formula & system & theory & remark & result \\
\hline
BuPO3H2 adsorbed on amorphous SiO2 with 4.1 F per nm² & non-dissociative adsorption, θ = 0.69 nm⁻² & HSE06-D3//r2SCAN+rVV10 & not checked against measurements; one small patch, and a learned potential made the glass; the surface is metastable, as it has a lower form & binding energy to the surface (negative if bound) -1.50 eV \\
HfCl4 on 1L h-BN, free-standing & non-dissociative adsorption, θ = 0.74 nm⁻² & HSE06-D3//r2SCAN+rVV10 & not checked against measurements & binding energy to the surface (negative if bound) -0.52 eV \\
AlMe3 adsorbed on fluorinated monoclinic HfO2(-111), with 18.3 F per nm² & coverage 0.76 per nm², intact & RPA@PBEsol//r2SCAN+rVV10 & not checked against measurements; partly dissociated, with a bond stretched by over 18%; counts from the monomer, though the vapour can be largely dimers; the surface is metastable, as it has a lower form; at best metastable, as a reacted form is lower in r2SCAN+rVV10; a bond of the surface opens & binding energy to the surface (negative if bound) -0.84 eV \\
H2S on non-crystalline Si3N4 with surface densities of 4.3 F and 4.3 NH per nm² & non-dissociative adsorption, θ = 0.86 nm⁻² & RPA+rSE@PBEsol//r2SCAN+rVV10 & not checked against measurements; one small patch, and a learned potential made the glass; the surface is metastable, as it has a lower form & binding energy to the surface (negative if bound) -0.38 eV \\
SiMe3(NMe2) adsorbed on hydroxylated α-Al2O3(0001), with 15.3 bridging OH per nm² & coverage 0.73 per nm², intact & r2SCAN+rVV10 & not checked against measurements & binding energy to the surface (negative if bound) -0.82 eV \\
H2/Si(100)-(2×1) with NH2 and H on opposite ends of each dimer and every NH2 on the same side of the row & non-dissociative adsorption, θ = 0.85 nm⁻² & r2SCAN+rVV10 & not checked against measurements & binding energy to the surface (negative if bound) -0.06 eV \\
adsorbed NHNH on Rh(111) with preadsorbed F at 11.9 atoms/nm² & in-plane cell area 1.01 nm² & optB88-vdW//rev-vdW-DF2 & the same calculation in rev-vdW-DF2 missed its lab check on clean surfaces & ΔE_ads (negative for stable adsorption) -2.45 eV; ΔΔE_ads vs. clean surface (positive = weaker binding) -0.52 eV \\
ClF3 adsorbed on bare β-Ga2O3(010) & coverage 0.73 per nm², intact & RPBE-D3//r2SCAN+rVV10 & not checked against measurements; the surface is metastable, as it has a lower form; at best metastable, as a reacted form is lower in r2SCAN+rVV10 & binding energy to the surface (negative if bound) -0.75 eV \\